Calculated properties

Formula	System	Theory	Solute-to-nearest-Cu distance for the F solute [Å]	Atoms-in-molecules (AIM) charge of the F solute atom [e]	Voronoi cell volume of the F solute [Å³]
fluorine at the Σ13 (431)[-111] symmetric tilt boundary of face-centered cubic Cu	energetically preferred site, 0.98 nm² of boundary area per solute atom	r2SCAN	2.06	-0.78	11.8